DFT results

Task: estimate the LAK on r2SCAN geometries result for an O atom (bonded to 1 In, 1 Ga and 1 Zn at 1.80 to 2.17 Å) in low-density a-InGaZnO₄ (ρ = 5.53 g/cm³) (quenched sample no. 1, free of defects) (remark: such values missed their lab check; a learned potential made the glass).
Answer: ¹⁷O quadrupole coupling C_Q (eQV_zz/h) 5.10 MHz